Compound & Space group & Case & Method & Remark & Isotropic ⁶⁹Ga hyperfine coupling a [MHz] & Axial ⁶⁹Ga hyperfine coupling b (A∥ = a + 2b) [MHz] \\
\hline
wurtzite GaN & P63mc & Li on Ga's site next to a vacancy of N, charge 0, spin 1/2, about Cs symmetry, nucleus: Ga with 3 N at 1.89 to 1.90 Å, 3.47 Å from the atom with the most spin & r²SCAN on HSE06 geometries & this charge is never the stable one; the isotropic part lacks core polarization; in a test radical the isotropic part was over 25% off the all-electron value & 66.1 & 28.0 \\